DFT results

At the HSE06 with spin-orbit coupling where it matters, at 300 K level, Si16BC14N [P1, triclinic] shows a HSE06 density-of-states hole mass mdh of 1.29 m0.
According to HSE, chalcopyrite ZnSnP2 has a HSE06 density-of-states hole mass mdh of 0.76 m0, a density of states effective mass for electrons mde with the HSE06 hybrid functional of 0.11 m0, a hole Fermi surface complexity factor (HSE06) of 1.9, a HSE06 hole effective mass along the lightest direction of 0.47 m0, a HSE06 hole effective mass along the heaviest direction of 0.51 m0 and a smallest HSE06-calculated vertical energy distance from the hole band to the next band near the VB edge of 0.01 eV.
According to HSE06 with spin-orbit coupling where it matters, at 300 K, MgHfO2 [R3m] has a HSE06 density-of-states hole mass mdh of 2.01 m0.
According to HSE06 with spin-orbit coupling where it matters, at 300 K, NaCl-type NaH has a HSE06 density-of-states hole mass mdh of 5.73 m0.
According to HSE, KBiSe2 [R-3m] has a HSE06 density-of-states hole mass mdh of 10.30 m0, a density of states effective mass for electrons mde with the HSE06 hybrid functional of 0.32 m0, a hole Fermi surface complexity factor (HSE06) of 19.1, a HSE06 hole effective mass along the lightest direction of 1.01 m0, a HSE06 hole effective mass along the heaviest direction of 10.74 m0 and a smallest HSE06-calculated vertical energy distance from the hole band to the next band near the VB edge of 0.44 eV.
At the HSE06 with spin-orbit coupling where it matters, at 300 K level, Tl2SrTe2 [P-3m1, trigonal] shows a HSE06 density-of-states hole mass mdh of 0.33 m0 and a density of states effective mass for electrons mde with the HSE06 hybrid functional of 0.63 m0.
According to HSE06 with spin-orbit coupling where it matters, at 300 K, cubic CsK2Sb has a HSE06 density-of-states hole mass mdh of 2.58 m0.
At the HSE06 with spin-orbit coupling where it matters, at 300 K level, Y3PN4 [R3m, rhombohedral] shows a HSE06 density-of-states hole mass mdh of 6.08 m0.
According to HSE06 with spin-orbit coupling where it matters, at 300 K, MgAs2 [I4122] has a HSE06 density-of-states hole mass mdh of 0.43 m0.
At the HSE06 with spin-orbit coupling where it matters, at 300 K level, AuAlTe2 [I-42d, tetragonal] (carriers: holes) shows a HSE06 density-of-states hole mass mdh of 0.33 m0.
At the HSE06 with spin-orbit coupling where it matters, at 300 K level, Cd3BeSe4 [P-43m] shows a HSE06 density-of-states hole mass mdh of 1.92 m0.
According to HSE06 with spin-orbit coupling where it matters, at 300 K, PdSi64 [P-43m, cubic] has a HSE06 density-of-states hole mass mdh of 1.32 m0.